formula, space group, functional, cell volume per atom [Å³/atom]
monoclinic vanadium tetraphosphide, "C2/c, monoclinic", rev-vdW-DF2, 16
triclinic tantalum(IV) iodide, "P-1, triclinic", rev-vdW-DF2, 39